Computed values

compound; symmetry; case; functional; remark; result
amorphous InGaZnO4 with 6.9 OH per nm²; -; "band of the bend of OH bonded to two Zn (mixed with the bend of OH bonded to Ga and In; the lower in wavenumber of 2 such; one mode per cell) at the reacting site after the step O-H* + AlMe3 → O-AlMe2* + CH4, 1.2 nm² cell"; r2SCAN+rVV10; "such values missed their lab check in r2SCAN+rVV10; one small patch, and a learned potential made the glass; the product may have lower forms"; "harmonic wavenumber 785 cm-1; harmonic wavenumber with deuterium substituted for hydrogen 573 cm-1"
θ-aluminium oxide; C2/m; complex of Hf replacing Al and Hf replacing Al, charge +1, spin 1/2, on the Al site with 6 O at a mean 1.93 Å and the Al site with 6 O at a mean 1.93 Å, about Cs symmetry, nucleus: O with 1 Al at 1.74 Å and 2 Hf at 2.07 Å, 2.07 Å from the atom with the most spin; HSE06; -; "¹⁷O hyperfine coupling (A_xx + A_yy + A_zz)/3 2.79 MHz; anisotropic ¹⁷O hyperfine coupling constant b (A∥ = a + 2b) -8.08 MHz; ¹⁷O quadrupolar coupling constant C_Q -1.49 MHz; EFG asymmetry (V_xx − V_yy)/V_zz 0.86; site spin magnetisation (Voronoi-cell integration) 0.084 electrons; PAW-sphere p spin population of the atom 0.014 electrons"